Simulation summary

When the gas-phase oxidative addition of H2S to RhCl3 to form RhH(SH)Cl3 is calculated with transition-state theory with Eckart tunneling on PW6B95-D3(BJ)//ωB97X-D3(BJ) (remark: the same calculation in ωB97M-V missed its lab check on rates; a ground state's spin is unsure; needs a change of spin, so may be far slower; another path, which needs no crossing of spins, may set the rate; may be far slower at low pressure), the log10 of the rate constant in cm³ molecule⁻¹ s⁻¹ (100 °C, triplet path, high-pressure limit) is -14.0, the log10 of the rate constant in cm³ molecule⁻¹ s⁻¹ (200 °C, triplet path, high-pressure limit) is -13.8, the log10 of the rate constant in cm³ molecule⁻¹ s⁻¹ (300 °C, triplet path, high-pressure limit) is -13.6 and the log10 of the rate constant in cm³ molecule⁻¹ s⁻¹ (400 °C, triplet path, high-pressure limit) is -13.4. We ran transition-state theory with Eckart tunneling on r2SCAN-D4//ωB97X-D3(BJ) on the gas-phase conversion of SnH3(CH3) to SnH4 via protonolysis by H2 with release of CH4 (remark: the same calculation in ωB97M-V missed its lab check on rates) and found that its log10 of the rate constant in cm³ molecule⁻¹ s⁻¹ (100 °C, high-pressure limit) is -46.9, its log10 of the rate constant in cm³ molecule⁻¹ s⁻¹ (200 °C, high-pressure limit) is -40.7, its log10 of the rate constant in cm³ molecule⁻¹ s⁻¹ (300 °C, high-pressure limit) is -35.9 and its log10 of the rate constant in cm³ molecule⁻¹ s⁻¹ (400 °C, high-pressure limit) is -32.3. When the gas-phase oxidative addition Rh(EtCp)(CO) + HF → RhH(EtCp)F(CO) is calculated with transition-state theory with Eckart tunneling on PBE0-D3(BJ)//ωB97X-D3(BJ) (remark: the same calculation in ωB97M-V missed its lab check on rates; may be far slower at low pressure), the log10 of the rate constant in cm³ molecule⁻¹ s⁻¹ (100 °C, high-pressure limit) is -14.9, the log10 of the rate constant in cm³ molecule⁻¹ s⁻¹ (200 °C, high-pressure limit) is -14.6, the log10 of the rate constant in cm³ molecule⁻¹ s⁻¹ (300 °C, high-pressure limit) is -14.4 and the log10 of the rate constant in cm³ molecule⁻¹ s⁻¹ (400 °C, high-pressure limit) is -14.2. When the gas-phase protolysis W((CH3)3CN)2(N(CH3)2)2 + CH3OH → W((CH3)3CN)2(N(CH3)2)(CH3O) + HN(CH3)2 is calculated with transition-state theory with Eckart tunneling on ωB97M-V//ωB97X-D3(BJ) (remark: this method missed its lab check on rates), the log10 of the rate constant in cm³ molecule⁻¹ s⁻¹ (100 °C, high-pressure limit) is -16.6, the log10 of the rate constant in cm³ molecule⁻¹ s⁻¹ (200 °C, high-pressure limit) is -16.4, the log10 of the rate constant in cm³ molecule⁻¹ s⁻¹ (300 °C, high-pressure limit) is -16.2 and the log10 of the rate constant in cm³ molecule⁻¹ s⁻¹ (400 °C, high-pressure limit) is -16.0. When the gas-phase reaction Hf(CH3O)3Cp + SiH(OSiH3)3 → Hf(Si(OSiH3)3)(CH3O)3 + CpH (second reactant: a molecular model of a hydride; surface modeled: silica) is calculated with transition-state theory with Eckart tunneling on r2SCAN-D4//ωB97X-D3(BJ) (remark: not checked against measurements; another of the model's groups binds in the highest saddle, which may lie too low), the log10 of the rate constant in cm³ molecule⁻¹ s⁻¹ (100 °C, high-pressure limit) is -49.3, the log10 of the rate constant in cm³ molecule⁻¹ s⁻¹ (200 °C, high-pressure limit) is -42.4, the log10 of the rate constant in cm³ molecule⁻¹ s⁻¹ (300 °C, high-pressure limit) is -37.9 and the log10 of the rate constant in cm³ molecule⁻¹ s⁻¹ (400 °C, high-pressure limit) is -34.6. We ran transition-state theory with Eckart tunneling on PBE0-D3(BJ)//ωB97X-D3(BJ) on the gas-phase conversion of Ga(C2H5)I2 to GaI3 via protonolysis by HI with release of C2H6 (remark: the same calculation in ωB97M-V missed its lab check on rates) and found that its log10 of the rate constant in cm³ molecule⁻¹ s⁻¹ (100 °C, high-pressure limit) is -18.4, its log10 of the rate constant in cm³ molecule⁻¹ s⁻¹ (200 °C, high-pressure limit) is -17.5, its log10 of the rate constant in cm³ molecule⁻¹ s⁻¹ (300 °C, high-pressure limit) is -16.8 and its log10 of the rate constant in cm³ molecule⁻¹ s⁻¹ (400 °C, high-pressure limit) is -16.4. When the gas-phase oxidative addition of H2S to Pt(CH3)2 to form PtH(CH3)2(SH) is calculated with transition-state theory with Eckart tunneling on PBE0-D3(BJ)//ωB97X-D3(BJ) (remark: the same calculation in ωB97M-V missed its lab check on rates; overstated, as the saddle lies below the reactants; may be far slower at low pressure), the log10 of the rate constant in cm³ molecule⁻¹ s⁻¹ (100 °C, high-pressure limit) is -9.4, the log10 of the rate constant in cm³ molecule⁻¹ s⁻¹ (200 °C, high-pressure limit) is -9.4, the log10 of the rate constant in cm³ molecule⁻¹ s⁻¹ (300 °C, high-pressure limit) is -9.5 and the log10 of the rate constant in cm³ molecule⁻¹ s⁻¹ (400 °C, high-pressure limit) is -9.8. When the abstraction reaction SiH(CH3)3 + Cl → SiH(CH2)(CH3)2 + HCl in the gas phase is calculated with transition-state theory with Eckart tunneling on r2SCAN-D4//ωB97X-D3(BJ), the log10 of the rate constant in cm³ molecule⁻¹ s⁻¹ (100 °C, high-pressure limit) is -9.3, the log10 of the rate constant in cm³ molecule⁻¹ s⁻¹ (200 °C, high-pressure limit) is -9.3, the log10 of the rate constant in cm³ molecule⁻¹ s⁻¹ (300 °C, high-pressure limit) is -9.3 and the log10 of the rate constant in cm³ molecule⁻¹ s⁻¹ (400 °C, high-pressure limit) is -9.3. We ran transition-state theory with Eckart tunneling on ωB97M-V//ωB97X-D3(BJ) on the gas-phase protolysis MoCp2Cl2 + CH3OH → Mo(CH3O)Cp2Cl + HCl (remark: this method missed its lab check on rates) and found that its log10 of the rate constant in cm³ molecule⁻¹ s⁻¹ (100 °C, high-pressure limit) is -28.3, its log10 of the rate constant in cm³ molecule⁻¹ s⁻¹ (200 °C, high-pressure limit) is -25.5, its log10 of the rate constant in cm³ molecule⁻¹ s⁻¹ (300 °C, high-pressure limit) is -23.6 and its log10 of the rate constant in cm³ molecule⁻¹ s⁻¹ (400 °C, high-pressure limit) is -22.3. When the gas-phase protolysis Pt(CH3)Cp(OH)2 + H2O → PtCp(OH)3 + CH4 is calculated with transition-state theory with Eckart tunneling on PW6B95-D3(BJ)//ωB97X-D3(BJ) (remark: the same calculation in ωB97M-V missed its lab check on rates), the log10 of the rate constant in cm³ molecule⁻¹ s⁻¹ (100 °C, high-pressure limit) is -41.6, the log10 of the rate constant in cm³ molecule⁻¹ s⁻¹ (200 °C, high-pressure limit) is -35.9, the log10 of the rate constant in cm³ molecule⁻¹ s⁻¹ (300 °C, high-pressure limit) is -32.1 and the log10 of the rate constant in cm³ molecule⁻¹ s⁻¹ (400 °C, high-pressure limit) is -29.3. We ran transition-state theory with Eckart tunneling on PW6B95-D3(BJ)//ωB97X-D3(BJ) on the gas-phase conversion of Sn(OH)Cl3 to Sn(OH)2Cl2 via protonolysis by H2O with release of HCl (remark: the same calculation in ωB97M-V missed its lab check on rates) and found that its log10 of the rate constant in cm³ molecule⁻¹ s⁻¹ (100 °C, high-pressure limit) is -21.8, its log10 of the rate constant in cm³ molecule⁻¹ s⁻¹ (200 °C, high-pressure limit) is -20.1, its log10 of the rate constant in cm³ molecule⁻¹ s⁻¹ (300 °C, high-pressure limit) is -19.0 and its log10 of the rate constant in cm³ molecule⁻¹ s⁻¹ (400 °C, high-pressure limit) is -18.2. When the gas-phase addition Mo((CH3)3CN)2Cl2 + N2H4 → Mo((CH3)3CNH)((CH3)3CN)(NH2NH)Cl2 is calculated with transition-state theory with Eckart tunneling on ωB97M-V//ωB97X-D3(BJ) (ωB97X-V for some structures) (remark: not checked against measurements; may be far slower at low pressure), the log10 of the rate constant in cm³ molecule⁻¹ s⁻¹ (100 °C, high-pressure limit) is -23.4, the log10 of the rate constant in cm³ molecule⁻¹ s⁻¹ (200 °C, high-pressure limit) is -21.9, the log10 of the rate constant in cm³ molecule⁻¹ s⁻¹ (300 °C, high-pressure limit) is -20.8 and the log10 of the rate constant in cm³ molecule⁻¹ s⁻¹ (400 °C, high-pressure limit) is -20.0. We ran transition-state theory with Eckart tunneling on PBE0-D3(BJ)//ωB97X-D3(BJ) on the gas-phase addition of N2H4 to Mo((CH3)3CN)2(N(CH3)2)2 giving Mo((CH3)3CNH)((CH3)3CN)(N(CH3)2)2(NH2NH) (remark: not checked against measurements; may be far slower at low pressure) and found that its log10 of the rate constant in cm³ molecule⁻¹ s⁻¹ (100 °C, high-pressure limit) is -28.4, its log10 of the rate constant in cm³ molecule⁻¹ s⁻¹ (200 °C, high-pressure limit) is -25.9, its log10 of the rate constant in cm³ molecule⁻¹ s⁻¹ (300 °C, high-pressure limit) is -24.1 and its log10 of the rate constant in cm³ molecule⁻¹ s⁻¹ (400 °C, high-pressure limit) is -22.8. We ran transition-state theory with Eckart tunneling on PW6B95-D3(BJ)//ωB97X-D3(BJ) on the gas-phase abstraction MoH2(EtCp)2 + H → MoH2(cyclo[C(CHCH3)CHCHCHCH])(EtCp) + H2 (remark: not checked against measurements) and found that its log10 of the rate constant in cm³ molecule⁻¹ s⁻¹ (100 °C, high-pressure limit) is -13.1, its log10 of the rate constant in cm³ molecule⁻¹ s⁻¹ (200 °C, high-pressure limit) is -12.7, its log10 of the rate constant in cm³ molecule⁻¹ s⁻¹ (300 °C, high-pressure limit) is -12.3 and its log10 of the rate constant in cm³ molecule⁻¹ s⁻¹ (400 °C, high-pressure limit) is -12.1. When the gas-phase conversion of W(CH3)4(OH)2 to W(CH3)3(OH)3 via protonolysis by H2O with release of CH4 is calculated with transition-state theory with Eckart tunneling on PW6B95-D3(BJ)//ωB97X-D3(BJ) (remark: the same calculation in ωB97M-V missed its lab check on rates), the log10 of the rate constant in cm³ molecule⁻¹ s⁻¹ (100 °C, high-pressure limit) is -22.5, the log10 of the rate constant in cm³ molecule⁻¹ s⁻¹ (200 °C, high-pressure limit) is -20.8, the log10 of the rate constant in cm³ molecule⁻¹ s⁻¹ (300 °C, high-pressure limit) is -19.7 and the log10 of the rate constant in cm³ molecule⁻¹ s⁻¹ (400 °C, high-pressure limit) is -18.8. We ran transition-state theory with Eckart tunneling on r2SCAN-D4//ωB97X-D3(BJ) on the protolytic ligand substitution of In(CH3)3(g) with CH3CH(CH3)OH(g) that produces In(CH3CH(CH3)O)(CH3)2(g) and releases CH4(g) (remark: the same calculation in ωB97M-V missed its lab check on rates) and found that its log10 of the rate constant in cm³ molecule⁻¹ s⁻¹ (100 °C, high-pressure limit) is -17.0, its log10 of the rate constant in cm³ molecule⁻¹ s⁻¹ (200 °C, high-pressure limit) is -16.8, its log10 of the rate constant in cm³ molecule⁻¹ s⁻¹ (300 °C, high-pressure limit) is -16.6 and its log10 of the rate constant in cm³ molecule⁻¹ s⁻¹ (400 °C, high-pressure limit) is -16.4. When the gas-phase addition pathway from RuOF4 + N2H4 to Ru(NH2NH)(OH)F4 is calculated with transition-state theory with Eckart tunneling on ωB97M-V//ωB97X-D3(BJ) (remark: not checked against measurements; needs a change of spin, so may be far slower; another path, which needs no crossing of spins, may set the rate; overstated, as the saddle lies below the reactants; may be far slower at low pressure), the log10 of the rate constant in cm³ molecule⁻¹ s⁻¹ (100 °C, triplet path, high-pressure limit) is -12.2, the log10 of the rate constant in cm³ molecule⁻¹ s⁻¹ (200 °C, triplet path, high-pressure limit) is -12.2, the log10 of the rate constant in cm³ molecule⁻¹ s⁻¹ (300 °C, triplet path, high-pressure limit) is -12.2 and the log10 of the rate constant in cm³ molecule⁻¹ s⁻¹ (400 °C, triplet path, high-pressure limit) is -12.1. When the gas-phase abstraction Rh(MeCp)(chd) + Cl → Rh(cyclo[CH2CHCHCHCHCH])(MeCp) + HCl (chd: 1,3-cyclohexadiene) is calculated with transition-state theory with Eckart tunneling on r2SCAN-D4//ωB97X-D3(BJ) (remark: not checked against measurements; in ωB97M-V at 300 °C it's limited by collisions, so only an upper bound; overstated, as the saddle lies below the reactants), the log10 of the rate constant in cm³ molecule⁻¹ s⁻¹ (100 °C, high-pressure limit) is -9.4, the log10 of the rate constant in cm³ molecule⁻¹ s⁻¹ (200 °C, high-pressure limit) is -9.4, the log10 of the rate constant in cm³ molecule⁻¹ s⁻¹ (300 °C, high-pressure limit) is -9.3 and the log10 of the rate constant in cm³ molecule⁻¹ s⁻¹ (400 °C, high-pressure limit) is -9.3. When the gas-phase protolysis Ti(N(CH3)2)4 + (CH3)2NNH2 → Ti(CH3N(CH3)NH)(N(CH3)2)3 + HN(CH3)2 is calculated with transition-state theory with Eckart tunneling on PW6B95-D3(BJ)//ωB97X-D3(BJ) (remark: the same calculation in ωB97M-V missed its lab check on rates), the log10 of the rate constant in cm³ molecule⁻¹ s⁻¹ (100 °C, high-pressure limit) is -22.2, the log10 of the rate constant in cm³ molecule⁻¹ s⁻¹ (200 °C, high-pressure limit) is -21.1, the log10 of the rate constant in cm³ molecule⁻¹ s⁻¹ (300 °C, high-pressure limit) is -20.3 and the log10 of the rate constant in cm³ molecule⁻¹ s⁻¹ (400 °C, high-pressure limit) is -19.7. When the gas-phase ligand exchange SiHCl3 + Si(CH3)3(N(CH3)2) → SiCl3N(CH3)2 + SiH(CH3)3 is calculated with transition-state theory with Eckart tunneling on r2SCAN-D4//ωB97X-D3(BJ) (remark: not checked against measurements), the log10 of the rate constant in cm³ molecule⁻¹ s⁻¹ (100 °C, high-pressure limit) is -30.5, the log10 of the rate constant in cm³ molecule⁻¹ s⁻¹ (200 °C, high-pressure limit) is -27.6, the log10 of the rate constant in cm³ molecule⁻¹ s⁻¹ (300 °C, high-pressure limit) is -25.7 and the log10 of the rate constant in cm³ molecule⁻¹ s⁻¹ (400 °C, high-pressure limit) is -24.3. We ran transition-state theory with Eckart tunneling on r2SCAN-D4//ωB97X-D3(BJ) on the gas-phase protolysis MoHCp2(OH) + H2O → MoCp2(OH)2 + H2 (remark: the same calculation in ωB97M-V missed its lab check on rates) and found that its log10 of the rate constant in cm³ molecule⁻¹ s⁻¹ (100 °C, high-pressure limit) is -36.1, its log10 of the rate constant in cm³ molecule⁻¹ s⁻¹ (200 °C, high-pressure limit) is -31.3, its log10 of the rate constant in cm³ molecule⁻¹ s⁻¹ (300 °C, high-pressure limit) is -28.1 and its log10 of the rate constant in cm³ molecule⁻¹ s⁻¹ (400 °C, high-pressure limit) is -25.8. We ran transition-state theory with Eckart tunneling on PW6B95-D3(BJ)//ωB97X-D3(BJ) on the gas-phase conversion of SiF4 to SiF3OC(CH3)(O) via protonolysis by CH3C(O)OH with release of HF (remark: the same calculation in ωB97M-V missed its lab check on rates; part of the path wasn't followed, so the barrier may be higher) and found that its log10 of the rate constant in cm³ molecule⁻¹ s⁻¹ (100 °C, high-pressure limit) is -19.8, its log10 of the rate constant in cm³ molecule⁻¹ s⁻¹ (200 °C, high-pressure limit) is -18.6, its log10 of the rate constant in cm³ molecule⁻¹ s⁻¹ (300 °C, high-pressure limit) is -17.8 and its log10 of the rate constant in cm³ molecule⁻¹ s⁻¹ (400 °C, high-pressure limit) is -17.2. We ran transition-state theory with Eckart tunneling on CCSD(T)//ωB97X-D3(BJ) on the gas-phase conversion of MoCl3F to MoCl2F2 via protonolysis by HF with release of HCl (remark: the same calculation in ωB97M-V missed its lab check on rates; its basis overbinds saddles with such heavy atoms, so the barrier is probably too low) and found that its log10 of the rate constant in cm³ molecule⁻¹ s⁻¹ (100 °C, high-pressure limit) is -19.4, its log10 of the rate constant in cm³ molecule⁻¹ s⁻¹ (200 °C, high-pressure limit) is -18.0, its log10 of the rate constant in cm³ molecule⁻¹ s⁻¹ (300 °C, high-pressure limit) is -17.1 and its log10 of the rate constant in cm³ molecule⁻¹ s⁻¹ (400 °C, high-pressure limit) is -16.4. When the gas-phase ligand exchange WH2Cp2 + Al(N(CH3)2)3 → WH(N(CH3)2)Cp2 + AlH(N(CH3)2)2 is calculated with transition-state theory with Eckart tunneling on ωB97M-V//ωB97X-D3(BJ) (remark: not checked against measurements), the log10 of the rate constant in cm³ molecule⁻¹ s⁻¹ (100 °C, high-pressure limit) is -32.2, the log10 of the rate constant in cm³ molecule⁻¹ s⁻¹ (200 °C, high-pressure limit) is -28.9, the log10 of the rate constant in cm³ molecule⁻¹ s⁻¹ (300 °C, high-pressure limit) is -26.8 and the log10 of the rate constant in cm³ molecule⁻¹ s⁻¹ (400 °C, high-pressure limit) is -25.3. When the gas-phase conversion of WCl5 to W(CH3CH2O)Cl4 via protonolysis by CH3CH2OH with release of HCl is calculated with transition-state theory with Eckart tunneling on PW6B95-D3(BJ)//ωB97X-D3(BJ) (remark: the same calculation in ωB97M-V missed its lab check on rates; overstated, as the saddle lies below the reactants; strong spin-orbit coupling is left out), the log10 of the rate constant in cm³ molecule⁻¹ s⁻¹ (100 °C, high-pressure limit) is -13.5, the log10 of the rate constant in cm³ molecule⁻¹ s⁻¹ (200 °C, high-pressure limit) is -13.7, the log10 of the rate constant in cm³ molecule⁻¹ s⁻¹ (300 °C, high-pressure limit) is -13.8 and the log10 of the rate constant in cm³ molecule⁻¹ s⁻¹ (400 °C, high-pressure limit) is -13.8. When the gas-phase reaction MoCp2 + Si(OH)2(OSiH3)2 → MoH(OSi(OH)(OSiH3)2)Cp2 (second reactant: a molecular model of a geminal silanol; surface modeled: silica) is calculated with transition-state theory with Eckart tunneling on PW6B95-D3(BJ)//ωB97X-D3(BJ) (remark: not checked against measurements; needs a change of spin, so may be far slower; another path, which needs no crossing of spins, may set the rate), the log10 of the rate constant in cm³ molecule⁻¹ s⁻¹ (100 °C, singlet path, high-pressure limit) is -19.3, the log10 of the rate constant in cm³ molecule⁻¹ s⁻¹ (200 °C, singlet path, high-pressure limit) is -18.9, the log10 of the rate constant in cm³ molecule⁻¹ s⁻¹ (300 °C, singlet path, high-pressure limit) is -18.7 and the log10 of the rate constant in cm³ molecule⁻¹ s⁻¹ (400 °C, singlet path, high-pressure limit) is -18.5. We ran transition-state theory with Eckart tunneling on ωB97M-V//ωB97X-D3(BJ) on the gas-phase reaction Ru(C2H5)Cp(CO)2 + Si(O)(OSiH3)2 → Ru(OSi(OSiH3)2(CH2CH3))Cp(CO)2 (second reactant: a molecular model of a silanone, which is an Si=O; surface modeled: silica) (remark: not checked against measurements; overstated, as the saddle lies below the reactants) and found that its log10 of the rate constant in cm³ molecule⁻¹ s⁻¹ (100 °C, high-pressure limit) is -16.1, its log10 of the rate constant in cm³ molecule⁻¹ s⁻¹ (200 °C, high-pressure limit) is -16.2, its log10 of the rate constant in cm³ molecule⁻¹ s⁻¹ (300 °C, high-pressure limit) is -16.2 and its log10 of the rate constant in cm³ molecule⁻¹ s⁻¹ (400 °C, high-pressure limit) is -16.2. When the gas-phase conversion of BH2CH3 to BH3 via protonolysis by H2 with release of CH4 is calculated with transition-state theory with Eckart tunneling on r2SCAN-D4//ωB97X-D3(BJ) (remark: the same calculation in ωB97M-V missed its lab check on rates), the log10 of the rate constant in cm³ molecule⁻¹ s⁻¹ (100 °C, high-pressure limit) is -20.4, the log10 of the rate constant in cm³ molecule⁻¹ s⁻¹ (200 °C, high-pressure limit) is -18.8, the log10 of the rate constant in cm³ molecule⁻¹ s⁻¹ (300 °C, high-pressure limit) is -17.7 and the log10 of the rate constant in cm³ molecule⁻¹ s⁻¹ (400 °C, high-pressure limit) is -17.0. We ran transition-state theory with Eckart tunneling on PW6B95-D3(BJ)//ωB97X-D3(BJ) on the gas-phase oxidative addition Ir(MeCp) + H2S → IrH(MeCp)(SH) (remark: the same calculation in ωB97M-V missed its lab check on rates; in ωB97M-V at 300 °C it's limited by collisions, so only an upper bound; needs a change of spin, so may be far slower; overstated, as the saddle lies below the reactants; may be far slower at low pressure; strong spin-orbit coupling is left out) and found that its log10 of the rate constant in cm³ molecule⁻¹ s⁻¹ (100 °C, triplet path, high-pressure limit) is -9.4, its log10 of the rate constant in cm³ molecule⁻¹ s⁻¹ (200 °C, triplet path, high-pressure limit) is -9.3, its log10 of the rate constant in cm³ molecule⁻¹ s⁻¹ (300 °C, triplet path, high-pressure limit) is -9.3 and its log10 of the rate constant in cm³ molecule⁻¹ s⁻¹ (400 °C, triplet path, high-pressure limit) is -9.3. We ran transition-state theory with Eckart tunneling on PW6B95-D3(BJ)//ωB97X-D3(BJ) on the gas-phase formation of PtClF5 and TiCl3F from PtF6 and TiCl4 via ligand exchange (remark: not checked against measurements; in ωB97M-V at 300 °C it's limited by collisions, so only an upper bound; overstated, as the saddle lies below the reactants; the pair may be trapped as a complex; strong spin-orbit coupling is left out) and found that its log10 of the rate constant in cm³ molecule⁻¹ s⁻¹ (100 °C, high-pressure limit) is -9.7, its log10 of the rate constant in cm³ molecule⁻¹ s⁻¹ (200 °C, high-pressure limit) is -9.6, its log10 of the rate constant in cm³ molecule⁻¹ s⁻¹ (300 °C, high-pressure limit) is -9.6 and its log10 of the rate constant in cm³ molecule⁻¹ s⁻¹ (400 °C, high-pressure limit) is -9.8. When the gas-phase protolysis SiH(CH3)3 + CH3C(O)OH → Si(CH3)3(OC(CH3)(O)) + H2 is calculated with transition-state theory with Eckart tunneling on PBE0-D3(BJ)//ωB97X-D3(BJ) (remark: the same calculation in ωB97M-V missed its lab check on rates), the log10 of the rate constant in cm³ molecule⁻¹ s⁻¹ (100 °C, high-pressure limit) is -28.8, the log10 of the rate constant in cm³ molecule⁻¹ s⁻¹ (200 °C, high-pressure limit) is -25.8, the log10 of the rate constant in cm³ molecule⁻¹ s⁻¹ (300 °C, high-pressure limit) is -23.9 and the log10 of the rate constant in cm³ molecule⁻¹ s⁻¹ (400 °C, high-pressure limit) is -22.4. When the gas-phase conversion of SiH2I2 to PH2SiHI2 via protonolysis by PH3 with release of H2 is calculated with transition-state theory with Eckart tunneling on PBE0-D3(BJ)//ωB97X-D3(BJ) (remark: the same calculation in ωB97M-V missed its lab check on rates), the log10 of the rate constant in cm³ molecule⁻¹ s⁻¹ (100 °C, high-pressure limit) is -39.8, the log10 of the rate constant in cm³ molecule⁻¹ s⁻¹ (200 °C, high-pressure limit) is -34.6, the log10 of the rate constant in cm³ molecule⁻¹ s⁻¹ (300 °C, high-pressure limit) is -30.9 and the log10 of the rate constant in cm³ molecule⁻¹ s⁻¹ (400 °C, high-pressure limit) is -28.3.